Computed values

V5Pt (space group Cmmm)
functional: PBEsol
formation energy: -0.29 eV per atom